DFT results

We ran HSE on a Mg–Hf defect pair (MgAl–HfAl) in aluminium nitride (charge +1, spin 1/2, about Cs symmetry, nucleus: N with 4 Al at 1.89 to 1.90 Å, 2.89 Å from the atom with the most spin) and found that its net p spin on the atom (in its PAW sphere) is 0.046 electrons. We ran r2SCAN ΔSCF on r2SCAN+rVV10 geometries on an F atom (bonded to 2 Ga of the surface; one of 3 alike) of reacted NF3 (split into NO (with O from the slab, with no bond to the surface) and 3 × F (on Ga)) on bare β-Ga2O3 (010) surface (adsorbate coverage of 0.73 per nm²) (remark: not checked against measurements; the surface is metastable, as it has a lower form; other products may be lower) and found that its core-level F 1s binding-energy shift (relative to F bonded to N in gaseous NF3) is -3.61 eV, its initial-state part of the F 1s shift (relative to F bonded to N in gaseous NF3) is -1.71 eV and its final-state (screening) part of the F 1s shift (relative to F bonded to N in gaseous NF3) is -1.90 eV. When the surface reaction RhHF5(ads) + H(ads) → RhF5(ads) + H2(ads) on Rh(111) is calculated with optB88-vdW//rev-vdW-DF2 (remark: the same calculation in rev-vdW-DF2 missed its lab check; the path's real top is probably higher; probably too high; only an estimate, as no saddle converged), the activation barrier from the separately adsorbed reactants is 0.27 eV. We ran HSE06 on r2SCAN geometries on a Zn atom (bonded to 4 O; 3.95 Å from the defect) at interstitial H (charge +1; as a hydroxyl; nearest metals Zn at 2.5 Å, Zn at 2.6 Å, Zn at 2.6 Å, In at 2.6 Å and In at 2.8 Å) in amorphous indium zinc oxide with an atomic In:Zn ratio of 1:1 (remark: such values missed their lab check; a learned potential made the glass; the sign means little, as η is near 1) and found that its quadrupole coupling C_Q of ⁶⁷Zn is -23.7 MHz. We ran RPBE at r2SCAN's lattice on a F–P defect pair (F_i–P_N) in gallium mononitride (charge -1, Cs symmetry, local vibrational mode: the highest of 9, mostly of atoms other than the defect's F) (remark: the structure may be metastable in r2SCAN) and found that its harmonic wavenumber is 797 cm-1. When the elementary step CH3CH2I* → CH3CHI* + H* on CO-covered Mo(110) with 10.7 preadsorbed CO per nm² (cell cross-section 1.12 nm^2) is calculated with RPBE//rev-vdW-DF2 (remark: the reactant is unbound in this method, so this means little), the activation barrier from the adsorbed reactant is 2.21 eV. When B-doped diamond (Fd-3m) with [B] = 5.5×10²¹ cm⁻³ (3.12 at.% on C sites) (neutral dopants in a periodic supercell, undoped r2SCAN lattice parameters) is calculated with r²SCAN (remark: not checked against measurements), the change from spin-orbit coupling in the Fermi level's depth in the band (undoped host with as many holes in rigid bands) is 0.004 eV. When an O vacancy (charge -2; 5.9 Å into the monoclinic HfO2 from the interface; nearest its centre are Hf at 1.8 Å, Hf at 1.9 Å and Hf at 2.0 Å) in a stack of monoclinic HfO2(001) on amorphous SiO2 is calculated with PBEsol on HSE06 geometries (remark: atoms' shifts narrowly missed their lab check; one small model of the interface), the initial-state Hf 4f binding-energy shift caused by the defect (one atom 1.8 Å from the defect's centre) is -0.89 eV, the initial-state Hf 4f binding-energy shift caused by the defect (one atom 1.9 Å from the defect's centre) is -0.35 eV, the initial-state Hf 4f binding-energy shift caused by the defect (one atom 2.0 Å from the defect's centre) is -1.04 eV, the initial-state O 1s binding-energy shift caused by the defect (one atom 2.4 Å from the defect's centre) is -0.20 eV, the initial-state O 1s binding-energy shift caused by the defect (one atom 2.5 Å from the defect's centre) is -0.19 eV and the initial-state O 1s binding-energy shift caused by the defect (mean over 2 atoms 2.7 Å from the defect's centre) is -0.30 eV. When an O atom (bonded to 3 Si at 1.80 to 1.90 Å; 2.6 Å from the defect's centre; 0.4 Å into the 4H-SiC from the interface at the C face (000-1) of 4H-SiC) at a Si vacancy (charge +1; spin moment 1 μB; 1.4 Å into the 4H-SiC from the interface at the C face (000-1) of 4H-SiC) in a stack of SiO2 on the (0001) and (000-1) surfaces of 4H-SiC is calculated with r2SCAN ΔSCF on HSE06 geometries (remark: atoms' shifts narrowly missed their lab check; one small model of the interface; the mean of any spin-split line; atoms move off their sites; includes this model's interface dipole), the core-level O 1s binding-energy shift (relative to the mean line inside the amorphous SiO2 without the defect) is 1.52 eV. When the etch step (*N)2(*NH)GeF + HCl(g) → (*N)2GeClF···*NH2 (HCl adding across the Ge-N back bond (to *NH); Ge in place of the reacting Si atom) on β-Si3N4(0001) (NH2: 6.0 nm⁻², NH: 6.0 nm⁻²) (supercell cross-section 1.50 nm²) is calculated with HSE06-D3(BJ)//r2SCAN+rVV10 with a ωB97M-V cluster correction (remark: not checked against measurements; a proton is already shared or passed in the adsorbed state), the adsorption energy before reaction (negative if bound) is -1.00 eV. When a Mg–Hf defect pair (MgAl–HfAl) in theta-aluminum(III) oxide (charge state -1, total spin 1/2, Al sites with CN = 6 (avg. Al–O 1.93 Å) and CN = 6 (avg. 1.93 Å), point group ≈ C1) is calculated with PBEsol on HSE06 geometries, the net spin on all the Al atoms is 0.26 electrons, the net spin on all the Hf atoms is 0.35 electrons, the net spin on all the Mg atoms is 0.00 electrons and the net spin on all the O atoms is 0.39 electrons. We ran r²SCAN on an O atom (bonded to 2 Ga and 1 Zn; 3.61 Å from the defect) at interstitial H (charge -1; as a hydroxyl; nearest metals Ga at 2.4 Å, Ga at 2.5 Å, Ga at 2.9 Å, Ga at 3.0 Å and Ga at 3.2 Å) in amorphous gallium zinc oxide with an atomic Ga:Zn ratio of 5:1 (remark: such values missed their lab check; a learned potential made the glass; metals trap two of the electrons; includes a lasting rearrangement of the glass) and found that its quadrupole coupling C_Q of ¹⁷O is 4.58 MHz and its field-gradient asymmetry η is 0.71.